| Compound | Case | Functional | Remark | Computed change in Eg with doping (host-like valence edge to host-like conduction edge) [eV] |
|---|---|---|---|---|
| cadmium-doped GaAs (F-43m) with a dopant concentration of 3.4×10²⁰ atoms/cm³ (1.56% of the gallium replaced) | periodic neutral impurities, r2SCAN lattice of the undoped host, spin-orbit coupling neglected | TASK on r2SCAN geometries | the same calculation in HSE06 missed its lab check | -0.053 |
| heavily doped InGaZnO4 (R3m) in which 3.1×10²¹ zirconium atoms per cm³ replace 25% of the gallium atoms | non-SOC calculation, crystal with distinct Ga and Zn layers, ordered array of charge-neutral dopants, undoped lattice constants from r2SCAN | HSE06 on r2SCAN geometries | this method missed its lab check | -0.055 |